Calculated properties

Compound & Symmetry & Case & Functional & Result \\
\hline
pyrochlore yttrium dititanate & - & temperature: 300 & Boltzmann equation in r2SCAN & average relative linewidth ⟨Γ/ω⟩ at 300 K from the r2SCAN phonon Boltzmann equation 17.37 % \\
ordered InSb0.5P0.5 & I-42d, no. 122 & - & DD-r2SCANH with spin-orbit coupling & calculated VBM–CBM gap 0.7 eV \\
Hf2MoPd & P4/mmm & - & r2SCAN meta-GGA & magnetic moment per atom 0.0 μB/atom \\
CdHgSTe & R3m, no. 160 & - & HSE06+D3 & calculated VBM–CBM gap 0.4 eV \\
FeLaRhSi2 & P4/nmm, no. 129 & - & r2SCAN meta-GGA & bulk elastic modulus 117 GPa \\
Mg2Si2As3P & C2 & - & r2SCAN meta-GGA & E_f -0.4 eV per atom \\
LiAg7Mg16Al8Te32 & I-42m & - & HSEsol & calculated VBM–CBM gap 2.7 eV \\
S2Ta3 & Aem2, no. 39 & helium interstitial & r2SCAN meta-GGA & interstitial helium binding energy -0.40 eV; relaxation volume of one He interstitial 3.5 Å³; change in total magnetic moment of the cell on adding one He atom 0.00 μ_B \\
AsScTe & P4/nmm, no. 129 & elements: metals & r2SCAN meta-GGA & lowest energy change on exchanging the positions of two dissimilar atoms 1.09 eV \\
Rb2Te3Zr & P21/c, no. 14 & - & r2SCAN meta-GGA & E_f -1.2 eV per atom \\
Bi2S2Se & Pnma, no. 62 & - & rev-vdW-DF2 & E_f -0.4 eV per atom \\
(102)-oriented α-divanadium carbide surface & - & - & DFT-LDA & surface energy per unit area 3.6 J m⁻² \\
(114)-oriented MgOs4Ta3 surface & I4/mmm, no. 139 & - & r2SCAN meta-GGA & surface energy per unit area 2.7 J m⁻² \\
LiSbSr & Pnma, no. 62 & gap: HSE06, wavelength: 589, thickness: 500 & r2SCAN with independent particles and HSE06's gap & spread of the absorption onset energy E_onset between polarisations 0.42 eV; absorption coefficient at 589 nm 4.35 per μm; theoretical maximum solar cell efficiency for a film 500 nm thick 18.9 %; high-frequency dielectric constant ε_∞ in the independent-particle approximation 8.56 \\
(11-3)-oriented CrGeO2 surface & R-3m, no. 166 & - & r2SCAN meta-GGA & r2SCAN molecular adsorption energy of H2 -0.19 eV \\
La3Sb2Te & Immm, no. 71 & - & r2SCAN+rVV10 & elastic shear modulus 33 GPa; Young's modulus E 83 GPa \\